amorphous mixed oxide of indium, gallium and zinc in the atomic proportions 1:3:2, O atom (bonded to 2 In, 1 Ga and 1 Zn; 3.50 Å from the defect) at an O vacancy (charge +2; the missing O was bonded to 2 In, 1 Ga and 1 Zn; nearest metals Ga at 2.1 Å, In at 2.3 Å, Zn at 2.5 Å, In at 2.7 Å and Ga at 3.6 Å) / r2SCAN (remark: not checked against measurements; a learned potential made the glass; includes a lasting rearrangement of the glass; without the cell's charged background, about 0.2 eV higher per unit of positive charge; with the core hole its sign may differ) / initial-state O 1s core-level binding energy shift relative to the O average in the defect-free film: 0.16 eV / initial-state oxygen 1s core-electron binding energy minus that of the same atom without the defect: -0.10 eV
amorphous InGaZnO4 of low density (4.75 g/cm³), O atom (bonded to 1 Ga and 3 Zn; 3.41 Å from the defect) at interstitial H (charge -1; as H on metal; nearest metals In at 1.7 Å, Zn at 2.8 Å, Ga at 3.6 Å and Ga at 3.8 Å) / r2SCAN (remark: not checked against measurements; a learned potential made the glass; usually not the lowest form at this charge; without the cell's charged background, about 0.2 eV higher per unit of positive charge; with the core hole its sign may differ) / initial-state O 1s core-level binding energy shift relative to the O average in the defect-free film: -0.14 eV / initial-state oxygen 1s core-electron binding energy minus that of the same atom without the defect: -0.06 eV
non-crystalline In<sub>2</sub>O<sub>3</sub>, O atom (bonded to 4 In; 3.28 Å from the defect) at interstitial H (charge -1; as a hydroxyl; nearest metals In at 2.5 Å, In at 2.5 Å, In at 2.6 Å, In at 2.8 Å and In at 2.8 Å) / r2SCAN (remark: not checked against measurements; a learned potential made the glass; it may ionize in a larger cell; metals trap two of the electrons, and in HSE06 such forms are almost never as stable as charge +1; includes a lasting rearrangement of the glass; without the cell's charged background, about 0.2 eV higher per unit of positive charge; with the core hole its sign may differ) / initial-state O 1s core-level binding energy shift relative to the O average in the defect-free film: 0.02 eV / initial-state oxygen 1s core-electron binding energy minus that of the same atom without the defect: 0.01 eV
amorphous In-Zn-O with In:Zn = 1:1, O atom (bonded to 3 In and 1 Zn; 2.50 Å from the defect) at an O vacancy (charge +2; the missing O was bonded to 3 In; nearest metals In at 1.9 Å, In at 2.1 Å, In at 2.6 Å, Zn at 2.9 Å and Zn at 3.3 Å) / r2SCAN (remark: not checked against measurements; a learned potential made the glass; without the cell's charged background, about 0.2 eV higher per unit of positive charge; with the core hole its sign may differ) / initial-state O 1s core-level binding energy shift relative to the O average in the defect-free film: 0.17 eV / initial-state oxygen 1s core-electron binding energy minus that of the same atom without the defect: 0.36 eV